We ran r²SCAN's bands fitted to HSE06's (with spin-orbit coupling) on orthorhombic LiInS2 and found that its E_CBM − E_VBM of the bands used (HSE06+SOC) is 3.33 eV.
When Sr2CaP2 in Cmc21 is calculated with r²SCAN's bands fitted to HSE06's (with spin-orbit coupling), the E_CBM − E_VBM of the bands used (HSE06+SOC) is 2.10 eV.
When Mg3Hg2Se5 in I-4m2 is calculated with r²SCAN's bands fitted to HSE06's (with spin-orbit coupling), the E_CBM − E_VBM of the bands used (HSE06+SOC) is 1.35 eV.
When Cu2HgSiTeS3 in Cm is calculated with r²SCAN's bands fitted to HSE06's (with spin-orbit coupling), the E_CBM − E_VBM of the bands used (HSE06+SOC) is 1.21 eV.
We ran r²SCAN's bands fitted to HSE06's (with spin-orbit coupling) on chalcopyrite MgSnP2 (temperature: 900, bands: hse06, carriers: electrons, doping: 19) and found that its E_CBM − E_VBM of the bands used (HSE06+SOC) is 2.09 eV.
When Sr4Se3S in R-3m is calculated with r²SCAN's bands fitted to HSE06's (with spin-orbit coupling), the E_CBM − E_VBM of the bands used (HSE06+SOC) is 2.96 eV.
We ran r²SCAN's bands fitted to HSE06's (with spin-orbit coupling) on Ga2TeSe2 in I41md (temperature: 900, bands: hse06, carriers: electrons, doping: 19) and found that its E_CBM − E_VBM of the bands used (HSE06+SOC) is 2.33 eV.
When zircon-type YVO4 is calculated with r²SCAN's bands fitted to HSE06's (with spin-orbit coupling), the E_CBM − E_VBM of the bands used (HSE06+SOC) is 4.59 eV.
When Ga4SiSb2Te in I-42m is calculated with r²SCAN's bands fitted to HSE06's (with spin-orbit coupling), the E_CBM − E_VBM of the bands used (HSE06+SOC) is 0.88 eV.
We ran r²SCAN's bands fitted to HSE06's (with spin-orbit coupling) on zincblende AlAs and found that its E_CBM − E_VBM of the bands used (HSE06+SOC) is 1.99 eV.
When LiBO2 in I-42d is calculated with r²SCAN's bands fitted to HSE06's (with spin-orbit coupling), the E_CBM − E_VBM of the bands used (HSE06+SOC) is 9.20 eV.
We ran r²SCAN's bands fitted to HSE06's (with spin-orbit coupling) on HgCd2S3 in Cc and found that its E_CBM − E_VBM of the bands used (HSE06+SOC) is 1.51 eV.
When Sr4SnN4 in P-1 is calculated with r²SCAN's bands fitted to HSE06's (with spin-orbit coupling), the E_CBM − E_VBM of the bands used (HSE06+SOC) is 1.65 eV.
When Cu3Ga3Te4Se2 in C2 is calculated with r²SCAN's bands fitted to HSE06's (with spin-orbit coupling), the E_CBM − E_VBM of the bands used (HSE06+SOC) is 1.12 eV.
When HgCd2Te3 in Cc is calculated with r²SCAN's bands fitted to HSE06's (with spin-orbit coupling), the E_CBM − E_VBM of the bands used (HSE06+SOC) is 0.72 eV.
When Cu2GaAlSe2S2 in C2 is calculated with r²SCAN's bands fitted to HSE06's (with spin-orbit coupling), the E_CBM − E_VBM of the bands used (HSE06+SOC) is 2.17 eV.
When NaPH2 in C2/c is calculated with r²SCAN's bands fitted to HSE06's (with spin-orbit coupling), the E_CBM − E_VBM of the bands used (HSE06+SOC) is 3.12 eV.
We ran r²SCAN's bands fitted to HSE06's (with spin-orbit coupling) on In2Te2S in Cc (temperature: 600, bands: hse06, carriers: holes, doping: 19) and found that its E_CBM − E_VBM of the bands used (HSE06+SOC) is 1.79 eV.
We ran r²SCAN's bands fitted to HSE06's (with spin-orbit coupling) on Cd4GeS6 in Cc and found that its E_CBM − E_VBM of the bands used (HSE06+SOC) is 2.43 eV.
When Cu2HgSiS4 in I-42m (temperature: 600, bands: hse06, carriers: holes, doping: 19) is calculated with r²SCAN's bands fitted to HSE06's (with spin-orbit coupling), the E_CBM − E_VBM of the bands used (HSE06+SOC) is 1.56 eV.
When K8As2Te in R-3m (temperature: 600, bands: hse06, carriers: electrons, doping: 19) is calculated with r²SCAN's bands fitted to HSE06's (with spin-orbit coupling), the E_CBM − E_VBM of the bands used (HSE06+SOC) is 0.95 eV.
When W2SbAs3O12 in Pm is calculated with r²SCAN's bands fitted to HSE06's (with spin-orbit coupling), the E_CBM − E_VBM of the bands used (HSE06+SOC) is 3.15 eV.
When Be2Sn2AsP3 in C2 is calculated with r²SCAN's bands fitted to HSE06's (with spin-orbit coupling), the E_CBM − E_VBM of the bands used (HSE06+SOC) is 1.42 eV.
When YNiSb in F-43m is calculated with r²SCAN's bands fitted to HSE06's (with spin-orbit coupling), the E_CBM − E_VBM of the bands used (HSE06+SOC) is 0.39 eV.